Simulation summary

| Formula | Space group | Case | Theory | Ionization potential [eV] |
|---|---|---|---|---|
| InGaAlAs3 | - | (10-10) film, about 7 Å thick (on the ordered crystal's own axes) | HSE03 | 5.2 |
| BiSbTe<sub>3</sub> | - | two-dimensional (2D) nanosheet | HSE06@PBE | 5.3 |
| MgZn2Se3 | P3m1 | (11-20) surface, 8.1 Å film | HSE | 6.5 |
| indium monoantimonide (InSb) | - | film, in (110) orientation,, about 14 Å thick, with As for the outermost Sb | PBEsol+D3(BJ) | 4.6 |